Q: What does r2SCAN+rVV10 give for hexagonal Nb2BS (P63/mmc, hexagonal)?
A: The current spin polarization (I_maj − I_min)/(I_maj + I_min) is 0.0 %, the rms group velocity of electrons at the Fermi energy is 6.66 10⁵ m/s, the min. plasma freq. over all directions is 4.56 eV, the ρλ product is 13.1 10⁻¹⁶ Ω m², the ρλ along the best axis is 11.7 10⁻¹⁶ Ω m² and the product of bulk resistivity and mean free path along the least favourable axis is 16.9 10⁻¹⁶ Ω m².

Q: What does PBE give for tetragonal V2Pd2Ga (I4/mmm, tetragonal)?
A: The current spin polarization (I_maj − I_min)/(I_maj + I_min) is 0.0 %.